First-principles data

According to DFT-LDA, YGa2N3 (P3m1) has a hole effective mass (harmonic mean over directions) of 0.978 m₀.